With r²SCAN, we obtain for AuCrS2 [R3m, rhombohedral] a largest spin moment within a sphere of 2.74 μB.
With r²SCAN, we obtain for Y4Pt [I4/m, tetragonal] a largest spin moment within a sphere of 0.13 μB.
With r²SCAN, we obtain for PuS2 [P4/nmm, tetragonal] a largest spin moment within a sphere of 4.67 μB.
With r2SCAN+U, we obtain for La2AlCrO6 [C2/m, monoclinic] a largest spin moment within a sphere of 2.38 μB.
With r²SCAN, we obtain for La2ScSn2 [Immm, orthorhombic] a largest spin moment within a sphere of 0.35 μB.
With r2SCAN+U, we obtain for MgFe2F6 [Pnnm, orthorhombic] a largest spin moment within a sphere of 3.46 μB, a mean spin splitting in the top 1 eV of filled states of 0.010 eV, a mean spin splitting in the bottom 1 eV of empty states of 0.007 eV and a best other order less best altermagnet of 0.1 meV per magnetic atom.
With r²SCAN, we obtain for Am2O3 [P-3m1, trigonal] a largest spin moment within a sphere of 5.37 μB.
Calculations on CsMoP2O7 [P2_1/c, monoclinic] with r2SCAN+U yield a largest spin moment within a sphere of 1.76 μB and a best other order less best altermagnet of -0.6 meV per magnetic atom.
Calculations on TiCoPdGa [F-43m] with r²SCAN yield a largest spin moment within a sphere of 1.67 μB.
With r²SCAN, we obtain for Cr5Al [Cmmm, orthorhombic] a largest spin moment within a sphere of 2.58 μB.
Calculations on CoGaIO6 [P-31c, trigonal] with r²SCAN yield a largest spin moment within a sphere of 2.62 μB, a mean spin splitting in the top 1 eV of filled states of 0.008 eV, a mean spin splitting in the bottom 1 eV of empty states of 0.006 eV and a best other order less best altermagnet of 3.8 meV per magnetic atom.
Calculations on Ag2NiPO4 [Pmn2_1, orthorhombic] with r2SCAN+U yield a largest spin moment within a sphere of 1.64 μB and a best other order less best altermagnet of -6.9 meV per magnetic atom.
Calculations on Sc5Co4Rh [P4/mmm, tetragonal] with r²SCAN yield a largest spin moment within a sphere of 1.22 μB.
With r2SCAN+U, we obtain for Fe2(SeO3)3 [P6_3/m, hexagonal] a largest spin moment within a sphere of 3.95 μB, a mean spin splitting in the top 1 eV of filled states of 0.020 eV, a mean spin splitting in the bottom 1 eV of empty states of 0.008 eV and a best other order less best altermagnet of 0.3 meV per magnetic atom.
Calculations on Mg6NiCoO8 [P4/mmm, tetragonal] with r2SCAN+U yield a largest spin moment within a sphere of 2.58 μB.
Calculations on Hf2TiGa2 [P4/mbm, tetragonal] with r²SCAN yield a largest spin moment within a sphere of 1.22 μB and a best other order less best altermagnet of -103 meV per magnetic atom.
Calculations on NbMn4Pt [F-43m, cubic] with r²SCAN yield a largest spin moment within a sphere of 2.93 μB and a best other order less best altermagnet of -33 meV per magnetic atom.
With r²SCAN, we obtain for Zn3Rh3O8 [R-3m, rhombohedral] a largest spin moment within a sphere of 0.15 μB.
With r²SCAN, we obtain for YNbFe2 [P4/mmm, tetragonal] a largest spin moment within a sphere of 2.57 μB.
With r²SCAN, we obtain for CrFe7Al4 [P-3m1, trigonal] a largest spin moment within a sphere of 2.61 μB.
With r²SCAN, we obtain for Y3TcO7 [C222_1, orthorhombic] a largest spin moment within a sphere of 1.02 μB, a mean spin splitting in the top 1 eV of filled states of 0.015 eV, a mean spin splitting in the bottom 1 eV of empty states of 0.002 eV and a best other order less best altermagnet of 1.2 meV per magnetic atom.
Calculations on Li4Fe2O5 [Cmmm, orthorhombic] with r2SCAN+U yield a largest spin moment within a sphere of 3.90 μB.
With r²SCAN, we obtain for LaNbGe [I4/mmm] a largest spin moment within a sphere of 0.09 μB.
With r²SCAN, we obtain for Sc3Co [P212121] a largest spin moment within a sphere of 0.38 μB, a mean spin splitting in the top 1 eV of filled states of 0.016 eV, a mean spin splitting in the bottom 1 eV of empty states of 0.012 eV, a largest spin polarisation of a current of 6 % and a best other order less best altermagnet of 1.6 meV per magnetic atom.